Zn4AuP7 in P1, far pair | BEEF-vdW (remark: doubtful: it includes the strain energy of another functional's geometry) | pair interaction energy E_int (negative values indicate attraction): -0.022 eV
Hf11WO3 in P-1, triclinic, intermediate defect pair | HSE (remark: doubtful: it includes the strain energy of another functional's geometry) | pair interaction energy E_int (negative values indicate attraction): -0.362 eV